DFT results

compound  case  theory  remark  result
pristine (0001) facet of α-phase Al<sub>2</sub>O<sub>3</sub>  surface Al atom (bonded to 3 O, and to O of the adsorbate; 0.3 Å above the adsorbate-free surface's top heavy atom) beside intact adsorbed EtCOOH, coverage 0.73 per nm²  PBEsol ΔSCF on r²SCAN+rVV10 geometries  its calibration, in a metal, may not carry over; at best metastable, as a reacted form is lower  core-level Al 2p3/2 binding energy (from the vacuum level of the adsorbate-free surface, calibrated to one measured line) 78.47 eV
bare, unpassivated (110) RuAl  surface Al atom (bonded to 6 Ru and 2 Al, and to F of the adsorbate; 0.1 Å above the adsorbate-free surface's top heavy atom; one of 2 alike) beside intact adsorbed MoF6, coverage 1.00 per nm²  r²SCAN ΔSCF on r²SCAN+rVV10 geometries  its lab check passed, but had no case like this; partly dissociated, with a bond stretched by over 18%; its calibration, in a metal, may not carry over; at best metastable, as a reacted form is lower  core-level Al 2p3/2 binding energy (from the Fermi level, calibrated to one measured line) 72.39 eV
bare AlN(10-10)  surface Al atom (bonded to 3 N, and to F of the adsorbate; 0.1 Å above the adsorbate-free surface's top heavy atom; one of 2 alike) beside reacted NF3 (split into N (on N) and 3 × F (on Al)), coverage 1.08 per nm²  r²SCAN ΔSCF on r²SCAN+rVV10 geometries  its lab check passed, but had no case like this; its calibration, in a metal, may not carry over; other products may be lower  core-level Al 2p3/2 binding energy (from the vacuum level of the adsorbate-free surface, calibrated to one measured line) 78.17 eV
bare NiAl(110)  surface Al atom (bonded to 6 Ni and 4 Al, and to Cl of the adsorbate; 0.1 Å above the adsorbate-free surface's top heavy atom; one of 3 alike) beside reacted GeCl4 (split into Cl3Ge (on Al and Ni) and Cl (on Al and Ni)), coverage 1.08 per nm²  r²SCAN ΔSCF on r²SCAN+rVV10 geometries  its lab check passed, but had no case like this; its calibration, in a metal, may not carry over; other products may be lower  core-level Al 2p3/2 binding energy (from the Fermi level, calibrated to one measured line) 72.82 eV
clean (111) surface of aluminum  surface Al atom (bonded to H and 6 Al; 0.4 Å above the adsorbate-free surface's top heavy atom) beside reacted HBr (split into Br (on Al) and H (on Al)), coverage 0.91 per nm²  RPBE ΔSCF on r²SCAN+rVV10 geometries  its lab check passed, but had no case like this; other products may be lower  core-level Al 2p3/2 binding energy (from the Fermi level, calibrated to one measured line) 72.46 eV; core-level Al 2p3/2 binding-energy shift (relative to the substrate's own line) -0.18 eV